Simulation summary

[rev-vdW-DF2] MoO₂(acetylacetonate)2 adsorbed on Mo(110) with an Zn precoverage of 14.3 nm⁻², 1.75 nm² cell, acac: acetylacetonate: closest O(ads)–Zn(surf) contact = 2.02 angstrom, longest C–C bond in the adsorbed species = 1.50 angstrom, maximum Mo-O bond length within the adsorbate = 2.13 angstrom, maximum C-O bond length within the adsorbate = 1.30 angstrom